| Crystal | Space group | System | Functional | Result |
|---|---|---|---|---|
| PbSn$_{5}$Te$_{6}$ | P-31m | - | LAK | N(E) within ~0.4 eV of E$_{F}$ 0.156 states/eV per atom; mixing energy relative to PbTe and SnTe in the P63/mmc structure 1.856 meV atom⁻¹ |
| ZrTaSi | P-62m | - | r2SCAN meta-GGA | N(E) within ~0.2 eV of E$_{F}$ 0.895 states/eV per atom |
| CdZnTe2 | Cm | - | Stillinger-Weber (force field) | average volume per atom 31.1 Å^3/atom |
| Ga$_{2}$In$_{3}$P$_{2}$Sb$_{3}$ | C2 | +1.6% biaxial strain in the (010) plane, other dimensions held | r2SCAN meta-GGA | theoretical bandgap energy 0.33 eV |
| Zn$_{4}$S$_{2}$SeTe | Amm2 | - | r²SCAN+rVV10 | formation energy per atom -0.80 eV atom⁻¹ |
| BaNi2Cd | R-3m | - | r2SCAN meta-GGA | average volume per atom 22.9 Å^3/atom |
| ZnCu$_{2}$I$_{4}$ | I-42m | +2% uniaxial strain along [100], other dimensions held | GGA-PBEsol | lowest zone-center optical phonon frequency (negative if imaginary) 49.72 cm⁻¹; average high-frequency dielectric constant 5.738; long-wavelength index of refraction (isotropic average) 2.395 |
| KLiCu2Br4 | I222 | +0.5% uniaxial strain along [010] | CHGNet 0.3.0 (machine-learned potential) | average volume per atom 28.3 Å^3/atom |
| Zn$_{2}$PbSrO$_{2}$S$_{2}$ | P3m1 | - | rev-vdW-DF2 | average volume per atom 19.9 Å^3/atom |
| MoTiN$_{2}$ | Pmmn | - | HSE06 hybrid DFT | theoretical bandgap energy 0.00 eV |
| LaCoSi | I41md | - | GGA-PBEsol | average volume per atom 19.4 Å^3/atom |
| cubic cesium potassium antimonide | - | -2% biaxial strain in the (001) plane | BEEF-vdW | average volume per atom 42.7 Å^3/atom |